Formula; Space group; Case; Theory; Remark; Result
TaW3Mo2N6; Cm, No. 8; neutral Ta antisite on the W site (site 3 of 3), 36 atoms per supercell; r2SCAN; -; "average outward displacement of the defect's nearest neighbors 0.007 Å; largest atomic shift in the host crystal 0.021 Å"
Ti3Cr2C2N3; R-3m; -; PBEsol; -; "DOS near EF (about ±0.4 eV) 0.571 states/eV per atom; spin polarization near EF 33.60 %; maximum local spin moment 1.502 Bohr magnetons"
Ti6ZnTe2(10-10) slab; P-62m, No. 189; 6.1 Å slab; HSE06; -; DOS near EF (about ±0.2 eV) 0.847 states/eV per atom
Mg4Ag3Ge; R-3m, No. 166; -; SevenNet-l3i5 (machine-learned potential); without LO-TO splitting; highest-frequency Γ mode without LO–TO splitting 211 cm^-1
SrRuO3; C2221; neutral Sr vacancy (5-fold site), 40-atom cell; PBEsol; -; DOS near EF (about ±0.4 eV) 0.593 states/eV per atom
Zr3CAs; Cmcm; (110) surface, 6.6 Å film; PET-OMAD-S (machine-learned potential); -; surface energy 2.2 J/m^2
Zr2AgAl(100) slab; I4/mmm, No. 139; 6.4 Å slab; mBEEF; -; DOS near EF (about ±0.2 eV) 0.941 states/eV per atom
PtGe2(110) slab; Pnnm, No. 58; 4.2 Å slab; r2SCAN+SOC; doubtful: it includes the strain energy of another functional's geometry; surface energy 1.0 J/m^2